| Compound | System | Method | Remark | TS bond length of the reacting Mo–S pair [Å] | TS bond length of the reacting Cl–Al pair [Å] | TS bond length of the reacting Mo–Cl pair [Å] | TS bond length of the reacting S–Al pair [Å] |
|---|---|---|---|---|---|---|---|
| a-Al2O3 (7.2 OH/nm²) | reaction [C2H5S]* + MoO2Cl2 → Cl* + [C2H5S]MoO2Cl at a full inhibitor layer of ethanethiol (bound by EtSH + OH* → C2H5S* + H2O; 4.5 per nm²), 1.11 nm² cell | r2SCAN+rVV10 | one patch of a glass that a learned potential made; the slab has a lower form | 2.38 | 2.34 | 2.65 | 2.80 |